formula  symmetry  system  functional  result
epsilon-titanium hydride  I4/mmm, no. 139  -  WC  density of states within about 0.2 eV of the Fermi level 0.381 states/eV per atom
NbTiN$_{2}$  P4/mmm, no. 123  -  rVV10  density of states within about 0.2 eV of the Fermi level 0.500 states/eV per atom; mean Fermi velocity 7.371 10⁵ m/s
barium disilicide  I4/mmm, no. 139  -  PBE+D3(BJ)  density of states within about 0.2 eV of the Fermi level 0.379 states/eV per atom; mean Fermi velocity 8.704 10⁵ m/s
ordered TiSi$_{0.5}$Ge$_{0.5}$  C2/m, no. 12  -  LDA  density of states within about 0.2 eV of the Fermi level 0.621 states/eV per atom; mean Fermi velocity 3.461 10⁵ m/s
InAlPSb  R3m  -1% biaxial strain in the (0001) plane  PBE  density of states within about 0.2 eV of the Fermi level 0.101 states/eV per atom; energy relative to the unstrained cell 1.881 meV/atom; mean in-plane stress, positive in tension -1.033 GPa
MnFePt6  P4/mmm  -  PBEsol  density of states within about 0.2 eV of the Fermi level 0.832 states/eV per atom; spin polarisation near the Fermi level 2.71 %; largest spin moment on one atom 3.760 μB
β-nickel monoaluminide  -  biaxial ε$_{∥}$ = +0.75%, (111) plane  PBE  density of states within about 0.2 eV of the Fermi level 0.427 states/eV per atom; mean Fermi velocity 6.913 10⁵ m/s; energy relative to the unstrained cell 1.454 meV/atom; mean in-plane stress, positive in tension 2.629 GPa
PtNiGe  Pm  -  WC  density of states within about 0.2 eV of the Fermi level 0.276 states/eV per atom